Calculated properties

Formula & Case & Functional & Remark & Energy of the molecule beside the bond before it reacts (relative to the free gas and the empty glass) [eV] \\
\hline
hydrogenated a-SiCN containing 39 atom % H (Si36N22C28H54 supercell) & reaction Si-H + HBr → Si-Br + H2 of one molecule with one Si-H bond, at one 1.49 Å bond picked for a low product, with the attacked Si bonded to 1 H and 3 N, and the leaving H to 1 Si & PBE0-D3(BJ) on r2SCAN+rVV10 geometries & not checked against measurements; the glass is a bond-switching model & 0.16 \\